r²SCAN+rVV10 predicts that Ni5I2O12 in P1 has a net magnetic moment of 0.32 μB per atom. r2SCAN predicts that LiGaSiS4 in I-4 has a net magnetic moment of 0.00 μB per atom.